First-principles data

1. Cs2RbGe2Br7 (C2/m, no. 12): DFT-r2SCAN r2SCAN band gap before spin-orbit correction 1.42 eV